Calculated properties

- oxygen vacancy (V_O) close to the interface between amorphous Al2O3 and amorphous InGa3Zn2O8, 4.9 Å into the amorphous InGa3Zn2O8 from interface 1: HSE06 (remark: one site in one model; the glass itself may hold the carrier; a lower structure may be missing; this method missed its lab check) Et − Ev (+2/0), a-InGa3Zn2O8 2.71 eV
- defect complex of an oxygen vacancy and an added nitrogen atom near the a-HfO2/a-InGa3Zn2O8 heterointerface, 2.5 Å into the amorphous InGa3Zn2O8 from interface 1: HSE06 (remark: one site in one model; the glass itself may hold the carrier; includes a wider rearrangement of the stack; its depth differs with its charge; this method missed its lab check) Et − Ev (+4/+1), a-InGa3Zn2O8 2.30 eV, Et − Ev (+4/0), a-InGa3Zn2O8 2.30 eV